Relaxed structures from a DFT study of these cases:
- cleavage on the (110) plane of CuAu (P4/mmm); L10 structure
- the (110) surface of CuAu (P4/mmm); L10 structure

They can include metastable forms, forms that only their symmetry keeps from distorting, and reference structures, such as a clean host or a free molecule. Many lattices were held, and may come from another functional. Learned potentials proposed many of the starting structures, and made any amorphous part.

A slab (6 Au and 6 Cu atoms), relaxed in r2SCAN with the first 4 atoms held:
12
Lattice="2.8446 0 0 0 3.5887 0 0 0 28.1" pbc="T T F"
Au 1.422 1.794 11.939
Cu 0 0 13.362
Au 1.422 1.794 14.784
Cu 0 0 16.206
Au 1.419 1.804 6.204
Cu 2.843 0.009 7.571
Au 1.42 1.801 9.073
Cu 2.842 0.005 10.482
Au 1.427 1.793 17.637
Cu 0.006 3.582 19.043
Au 1.434 1.786 20.527
Cu 0.012 3.581 21.678

A slab (12 Au and 12 Cu atoms), relaxed in r2SCAN with the first 8 atoms held:
24
Lattice="2.8446 0 0 0 7.1773 0 0 0 28.1" pbc="T T F"
Au 1.422 1.794 11.939
Au 1.422 5.383 11.939
Cu 0 0 13.362
Cu 0 3.589 13.362
Au 1.422 1.794 14.784
Au 1.422 5.383 14.784
Cu 0 0 16.206
Cu 0 3.589 16.206
Au 1.422 1.794 6.207
Au 1.422 5.383 6.207
Cu 0 0 7.576
Cu 0 3.589 7.576
Au 1.422 1.794 9.074
Au 1.422 5.383 9.074
Cu 0 0 10.482
Cu 0 3.589 10.482
Au 1.422 1.794 17.635
Au 1.422 5.383 17.635
Cu 0 0 19.041
Cu 0 3.589 19.041
Au 1.422 1.794 20.524
Au 1.422 5.383 20.524
Cu 0 0 21.676
Cu 0 3.589 21.676

A slab (12 Au and 12 Cu atoms), relaxed in r2SCAN with the first 6 atoms held:
24
Lattice="2.8446 0 0 0 7.1773 0 0 0 29.6" pbc="T T F"
Au 1.422 1.794 13.362
Au 1.422 5.383 13.362
Cu 2.844 0 14.784
Cu 2.844 3.589 14.784
Au 1.422 1.794 16.206
Au 1.422 5.383 16.206
Cu 2.844 0 6.664
Au 1.422 1.981 7.55
Au 1.422 5.196 7.55
Cu 2.844 0 9.082
Cu 2.844 3.589 9.11
Au 1.422 1.781 10.499
Au 1.422 5.396 10.499
Cu 2.844 0 11.92
Cu 2.844 3.589 11.913
Cu 2.844 3.589 17.648
Cu 2.844 0 17.655
Au 1.422 1.807 19.069
Au 1.422 5.37 19.069
Cu 2.844 0 20.458
Cu 2.844 3.589 20.486
Au 1.422 1.607 22.017
Au 1.422 5.57 22.017
Cu 2.844 3.589 22.904

A slab (12 Au and 12 Cu atoms), relaxed in r2SCAN with the first 6 atoms held:
24
Lattice="2.8446 0 0 0 7.1773 0 0 0 29.6" pbc="T T F"
Cu 0 0 13.362
Cu 0 3.589 13.362
Au 1.422 1.794 14.784
Au 1.422 5.383 14.784
Cu 0 0 16.206
Cu 0 3.589 16.206
Au 1.422 1.794 6.301
Cu 0 0.06 7.712
Cu 0 3.528 7.712
Au 1.422 5.383 8.891
Au 1.422 1.794 9.176
Cu 0 3.651 10.473
Cu 0 7.115 10.473
Au 1.422 5.383 11.912
Au 1.422 1.794 11.952
Au 1.422 5.383 17.616
Au 1.422 1.794 17.656
Cu 0 0.062 19.095
Cu 0 3.526 19.095
Au 1.422 5.383 20.392
Au 1.422 1.794 20.677
Cu 0 3.649 21.855
Cu 0 7.117 21.855
Au 1.422 5.383 23.266
